Computed values

formula	symmetry	system	method	result
VTaNb2N4	P4/mmm	-	SevenNet-0 (machine-learned potential)	lowest optical phonon at the zone centre (negative if imaginary) -202.8 cm⁻¹
Sr2SiCO6	No. 155	(0001) in-plane biaxial strain of +3%, no out-of-plane cell relaxation	PET-OMat-S (machine-learned potential)	lowest optical phonon at the zone centre (negative if imaginary) 99.46 cm⁻¹
Zr2O3Te	Pmm2	-	SevenNet-0+D3(BJ) (machine-learned potential)	lowest optical phonon at the zone centre (negative if imaginary) 19.31 cm⁻¹
WMoSe2Te2	No. 156	-	MACE-MPA-0+D3(BJ) (machine-learned potential)	lowest optical phonon at the zone centre (negative if imaginary) 18.85 cm⁻¹
HfGeN2	P4/mmm	-	optB88-vdW	lowest optical phonon at the zone centre (negative if imaginary) -81.91 cm⁻¹
Mg2SSe	R-3m	+2.4% biaxial strain in the (11-20) plane, other dimensions held	PBEsol	lowest optical phonon at the zone centre (negative if imaginary) 113.8 cm⁻¹
Zn4SeTe3	Pm	-	LDA	lowest optical phonon at the zone centre (negative if imaginary) 36.86 cm⁻¹
K2LuAuI6	No. 225	-	PET-OMat-S (machine-learned potential)	lowest optical phonon at the zone centre (negative if imaginary) -35.54 cm⁻¹
GaS	-	2D slab, +3% in-plane uniaxial strain perpendicular to the shortest lattice vector	PBE	lowest optical phonon at the zone centre (negative if imaginary) 66.90 cm⁻¹
InGa3TeSe3	No. 156	-	PET-OMat-S+D3(BJ) (machine-learned potential)	lowest optical phonon at the zone centre (negative if imaginary) 17.35 cm⁻¹
FePtCo6	P4/mmm	-	EAM (force field)	lowest optical phonon at the zone centre (negative if imaginary) 113.7 cm⁻¹
YZr3	Pm-3m	-	MACE-MPA-0 (machine-learned potential)	lowest optical phonon at the zone centre (negative if imaginary) 66.33 cm⁻¹
Ta5VC6	No. 164	-	PET-MAD-S 1.6 (machine-learned potential)	lowest optical phonon at the zone centre (negative if imaginary) 68.80 cm⁻¹
ordered Ge0.5Si0.5O2	No. 65	+1% uniaxial deformation along [010]	PBEsol	lowest optical phonon at the zone centre (negative if imaginary) 181.8 cm⁻¹; mean electronic relative permittivity 3.904
InGaAlAs3	No. 156	-	PBEsol	lowest optical phonon at the zone centre (negative if imaginary) 42.80 cm⁻¹
Y3GaAlN5	No. 8	-	MACE-MPA-0 (machine-learned potential)	lowest optical phonon at the zone centre (negative if imaginary) 100.7 cm⁻¹
NbMo	No. 65	+1.5% [010]/[100] shear strain	LDA	lowest optical phonon at the zone centre (negative if imaginary) 197.0 cm⁻¹
ordered AlP0.8Sb0.2	No. 82	-	revPBE+D3	lowest optical phonon at the zone centre (negative if imaginary) 119.5 cm⁻¹
vacancy-ordered double perovskite Cs2PdCl6	Fm-3m	-	PBE	lowest optical phonon at the zone centre (negative if imaginary) 44.07 cm⁻¹; mean electronic relative permittivity 3.130; long-wavelength refractive index (mean over directions) 1.769; birefringence (extraordinary less ordinary index) 0.000
Mg2TlIn	F-43m	-	PET-OMat-S (machine-learned potential)	lowest optical phonon at the zone centre (negative if imaginary) 70.55 cm⁻¹
VCoNiSi3	No. 160	-	PET-OMat-S (machine-learned potential)	lowest optical phonon at the zone centre (negative if imaginary) 78.99 cm⁻¹
SnSiO3	No. 221	-	PBEsol	lowest optical phonon at the zone centre (negative if imaginary) -78.48 cm⁻¹
NiAs-type TiAs	-	-	PET-MAD-S 1.6 (machine-learned potential)	lowest optical phonon at the zone centre (negative if imaginary) 187.8 cm⁻¹
Mg4SnSiO8	No. 10	-	MACE-MPA-0 (machine-learned potential)	lowest optical phonon at the zone centre (negative if imaginary) 118.7 cm⁻¹